Computed values

Task: estimate the BEEF-vdW on rev-vdW-DF2 geometries result for an ordered monolayer of the carboxylic acid C13H23F3O2 (R-COOH → RCOO* + ½ H2, R = 12,12,12-trifluorododecyl) on clean (110) facet of RuAl (remark: not checked against measurements; r2SCAN+rVV10's magnetism here may be an artefact; a small difference, which magnifies errors).
Answer: grafting energy per additional molecule between grafting densities of 3.19 and 3.99 nm⁻² (negative = favourable) -2.5 eV

Task: estimate the r2SCAN+rVV10 on rev-vdW-DF2 geometries result for an ordered monolayer of the amine C12H27N (R-NH2 → RNH2*, R = dodecyl) on bare tetragonal W2N(001), of the β-Mo2N type (remark: not checked against measurements; the uncoated surface has a lower, rebuilt form; a small difference, which magnifies errors).
Answer: grafting energy per additional molecule between grafting densities of 3.64 and 5.46 nm⁻² (negative = favourable) -2.0 eV

Task: estimate the BEEF-vdW on rev-vdW-DF2 geometries result for an ordered monolayer of the phosphonic acid C2H7O3P (R-PO(OH)2 → RPO3H* + H*, R = ethyl, H* on a surface anion) on clean rutile SnO2(110) slab (remark: not checked against measurements; sensitive to the slab's thickness; a small difference, which magnifies errors; at one density or more, not every molecule is bonded to the surface; at one density or more, a proton has passed between the heads, so the equation gives their average form).
Answer: grafting energy per additional molecule between grafting densities of 3.11 and 4.66 nm⁻² (negative = favourable) -0.8 eV

Q: What does rev-vdW-DF2 give for an ordered monolayer of the alcohol C10H5F17O (R-OH → RO* + H*, R = 1H,1H,2H,2H-perfluorodecyl, H* on a surface anion) on bare wurtzite ZnO(10-10) (remark: not checked against measurements; a small difference, which magnifies errors; at one density or more, protons moved, so the layer isn't quite the equation's product)?
A: The grafting energy per additional molecule between grafting densities of 1.99 and 2.39 nm⁻² (negative = favourable) is -1.5 eV and the grafting energy per additional molecule between grafting densities of 2.39 and 2.98 nm⁻² (negative = favourable) is -2.0 eV.

Task: estimate the optB88-vdW on rev-vdW-DF2 geometries result for an ordered monolayer of the phosphonic acid C11H23O3P (R-PO(OH)2 → RPO3H* + ½ H2, R = undec-10-enyl) on bare (111)-oriented iridium surface (remark: not checked against measurements; a thicker slab probably binds a little more strongly; a small difference, which magnifies errors).
Answer: grafting energy per additional molecule between grafting densities of 3.93 and 4.49 nm⁻² (negative = favourable) -2.3 eV and grafting energy per additional molecule between grafting densities of 4.49 and 5.24 nm⁻² (negative = favourable) -2.2 eV

Task: estimate the BEEF-vdW on rev-vdW-DF2 geometries result for an ordered monolayer of the aminosilane C22H49NSi (O-H* + R-SiMe2(NMe2) → O-SiMe2R* + HNMe2, R = octadecyl) on hydroxylated α-Al2O3(1-102) with 4.1 terminal and 4.1 bridging OH per nm² (remark: not checked against measurements; a small difference, which magnifies errors).
Answer: grafting energy per additional molecule between grafting densities of 2.05 and 2.74 nm⁻² (negative = favourable) -1.0 eV

Task: estimate the r2SCAN+rVV10 on rev-vdW-DF2 geometries result for an ordered monolayer of the phosphonic acid C10H6F17O3P (R-PO(OH)2 → RPO3H* + ½ H2, R = 1H,1H,2H,2H-perfluorodecyl) on bare (111)-oriented nickel surface (remark: not checked against measurements; a small difference, which magnifies errors).
Answer: grafting energy per additional molecule between grafting densities of 2.40 and 2.75 nm⁻² (negative = favourable) -0.9 eV and grafting energy per additional molecule between grafting densities of 2.75 and 3.21 nm⁻² (negative = favourable) -4.7 eV

Task: estimate the optB88-vdW on rev-vdW-DF2 geometries result for an ordered monolayer of the alcohol C10H5F17O (R-OH → RO* + H*, R = 1H,1H,2H,2H-perfluorodecyl, H* on a surface anion) on bare m-ZrO2(001) surface (remark: not checked against measurements; the surface may rebuild to a lower form; a small difference, which magnifies errors; at one density or more, the reference surface relaxed to a lower form).
Answer: grafting energy per additional molecule between grafting densities of 1.86 and 2.48 nm⁻² (negative = favourable) -2.8 eV

Task: estimate the optB88-vdW on rev-vdW-DF2 geometries result for an ordered monolayer of the carboxylic acid C13H10O2 (R-COOH → RCOO* + ½ H2, R = biphenyl-4-yl) on bare (111)-oriented rhodium surface (remark: not checked against measurements; a small difference, which magnifies errors).
Answer: grafting energy per additional molecule between grafting densities of 3.22 and 4.02 nm⁻² (negative = favourable) -2.4 eV and grafting energy per additional molecule between grafting densities of 4.02 and 4.60 nm⁻² (negative = favourable) -2.2 eV

Task: estimate the r2SCAN+rVV10 on rev-vdW-DF2 geometries result for an ordered monolayer of the carboxylic acid C11H5F17O2 (R-COOH → RCOO* + ½ H2, R = 1H,1H,2H,2H-perfluorodecyl) on bare (111)-oriented palladium surface (remark: not checked against measurements; r2SCAN+rVV10's magnetism here may be an artefact; a small difference, which magnifies errors).
Answer: grafting energy per additional molecule between grafting densities of 3.05 and 3.81 nm⁻² (negative = favourable) -1.2 eV

Task: estimate the optB88-vdW on rev-vdW-DF2 geometries result for an ordered monolayer of the phosphonic acid C11H26NO3P (R-PO(OH)2 → RPO3H* + H*, R = 11-aminoundecyl, H* on a surface anion) on clean (10-10) facet of AlN (remark: not checked against measurements; a small difference, which magnifies errors; at one density or more, protons moved, so the layer isn't quite the equation's product; at one density or more, the molecules pull a cation off the surface, and may etch it).
Answer: grafting energy per additional molecule between grafting densities of 3.24 and 4.32 nm⁻² (negative = favourable) -4.7 eV

Q: What does r2SCAN+rVV10 on rev-vdW-DF2 geometries give for an ordered monolayer of the phosphonic acid C10H6F17O3P (R-PO(OH)2 → RPO3H* + H*, R = 1H,1H,2H,2H-perfluorodecyl, H* on a surface anion) on clean rutile GeO2(110) slab (remark: not checked against measurements; sensitive to the slab's thickness; a small difference, which magnifies errors; at one density or more, a proton has passed between the heads, so the equation gives their average form)?
A: The grafting energy per additional molecule between grafting densities of 2.80 and 3.74 nm⁻² (negative = favourable) is -2.3 eV.

Q: What does optB88-vdW on rev-vdW-DF2 geometries give for an ordered monolayer of the silanetriol C12H28O3Si (O-H* + R-Si(OH)3 → O-Si(OH)2R* + H2O, R = dodecyl) on Si(111), with one OH on each top Si atom (remark: not checked against measurements; the silanes aren't cross-linked; a small difference, which magnifies errors)?
A: The grafting energy per additional molecule between grafting densities of 3.13 and 3.91 nm⁻² (negative = favourable) is -1.9 eV.

Q: What does BEEF-vdW on rev-vdW-DF2 geometries give for an ordered monolayer of the sulfonic acid C4H10O3S (R-SO3H → RSO3* + H*, R = butyl, H* on a surface anion) on clean h-La2O3(0001) surface (remark: not checked against measurements; a small difference, which magnifies errors; at one density or more, includes a rearrangement of the surface)?
A: The grafting energy per additional molecule between grafting densities of 2.99 and 3.74 nm⁻² (negative = favourable) is -2.6 eV and the grafting energy per additional molecule between grafting densities of 3.74 and 4.99 nm⁻² (negative = favourable) is 0.5 eV.

Task: estimate the r2SCAN+rVV10 on rev-vdW-DF2 geometries result for an ordered monolayer of the carboxylic acid C12H22O2 (R-COOH → RCOO* + ½ H2, R = undec-10-enyl) on bare (111)-oriented aluminum surface (remark: not checked against measurements; a thicker slab binds a little more weakly; a small difference, which magnifies errors).
Answer: grafting energy per additional molecule between grafting densities of 3.63 and 4.15 nm⁻² (negative = favourable) -2.8 eV and grafting energy per additional molecule between grafting densities of 4.15 and 4.84 nm⁻² (negative = favourable) -2.6 eV

Q: What does rev-vdW-DF2 give for an ordered monolayer of the thiol C4H10S (R-SH → RS* + H*, R = butyl, H* on a surface anion) on bare tetragonal SrTiO3(001), SrO-ended (remark: not checked against measurements; a small difference, which magnifies errors; at one density or more, protons moved, so the layer isn't quite the equation's product)?
A: The grafting energy per additional molecule between grafting densities of 3.30 and 4.95 nm⁻² (negative = favourable) is -1.1 eV.

Task: estimate the rev-vdW-DF2 result for an ordered monolayer of the carboxylic acid C13H23F3O2 (R-COOH → RCOO* + ½ H2, R = 12,12,12-trifluorododecyl) on bare (100)-oriented copper surface (remark: not checked against measurements; a small difference, which magnifies errors).
Answer: grafting energy per additional molecule between grafting densities of 3.16 and 3.94 nm⁻² (negative = favourable) -2.0 eV and grafting energy per additional molecule between grafting densities of 3.94 and 4.51 nm⁻² (negative = favourable) -1.6 eV

Task: estimate the rev-vdW-DF2 result for an ordered monolayer of the phosphonic acid C10H6F17O3P (R-PO(OH)2 → RPO3* + H2, R = 1H,1H,2H,2H-perfluorodecyl) on bare Au(111) (remark: not checked against measurements; without the herringbone reconstruction; a small difference, which magnifies errors).
Answer: grafting energy per additional molecule between grafting densities of 2.29 and 2.75 nm⁻² (negative = favourable) 0.2 eV and grafting energy per additional molecule between grafting densities of 2.75 and 3.43 nm⁻² (negative = favourable) 0.6 eV

Task: estimate the BEEF-vdW on rev-vdW-DF2 geometries result for an ordered monolayer of the thiol C4H10S (R-SH → RS* + H*, R = butyl, H* on a surface anion) on bare β-Ga2O3(010) (remark: not checked against measurements; the uncoated surface has a lower, rebuilt form; a small difference, which magnifies errors).
Answer: grafting energy per additional molecule between grafting densities of 1.46 and 2.91 nm⁻² (negative = favourable) -1.8 eV and grafting energy per additional molecule between grafting densities of 2.91 and 4.37 nm⁻² (negative = favourable) -1.0 eV

Task: estimate the rev-vdW-DF2 result for an ordered monolayer of the alkene C12H7F17 (C-H* + R-CH=CH2 → C-CH2CH2R*, R = 1H,1H,2H,2H-perfluorodecyl) on diamond(111) fully terminated by H, one H per top-layer C atom (remark: not checked against measurements; a small difference, which magnifies errors).
Answer: grafting energy per additional molecule between grafting densities of 2.61 and 3.04 nm⁻² (negative = favourable) -1.7 eV and grafting energy per additional molecule between grafting densities of 3.04 and 3.65 nm⁻² (negative = favourable) -0.3 eV

Task: estimate the rev-vdW-DF2 result for an ordered monolayer of the thiol C6H6S (R-SH → RS* + H*, R = phenyl, H* on a surface anion) on pristine anatase TiO2(101) (remark: not checked against measurements; a small difference, which magnifies errors; at one density or more, not every molecule is bonded to the surface; at one density or more, protons moved, so the layer isn't quite the equation's product).
Answer: grafting energy per additional molecule between grafting densities of 3.45 and 5.17 nm⁻² (negative = favourable) -0.3 eV

Task: estimate the BEEF-vdW on rev-vdW-DF2 geometries result for an ordered monolayer of the thiol C8H18S (R-SH → RS* + ½ H2, R = octyl) on clean (100) facet of TiN (remark: not checked against measurements; a small difference, which magnifies errors).
Answer: grafting energy per additional molecule between grafting densities of 3.20 and 3.74 nm⁻² (negative = favourable) -1.2 eV

Q: What does rev-vdW-DF2 give for an ordered monolayer of the thiol C8H18S (R-SH → RS* + ½ H2, R = octyl) on bare (110)-oriented tungsten surface (remark: not checked against measurements; a small difference, which magnifies errors)?
A: The grafting energy per additional molecule between grafting densities of 3.54 and 4.04 nm⁻² (negative = favourable) is -2.3 eV.

Q: What does rev-vdW-DF2 give for an ordered monolayer of the silanetriol C11H24O3Si (O-H* + R-Si(OH)3 → O-Si(OH)2R* + H2O, R = undec-10-enyl) on 4H-polytype SiC(0001) with every topmost Si atom bearing one OH (remark: not checked against measurements; on the hexagonally stacked one of this polytype's two terraces; the silanes aren't cross-linked; a small difference, which magnifies errors)?
A: The grafting energy per additional molecule between grafting densities of 3.49 and 4.07 nm⁻² (negative = favourable) is -1.2 eV and the grafting energy per additional molecule between grafting densities of 4.07 and 4.88 nm⁻² (negative = favourable) is 1.9 eV.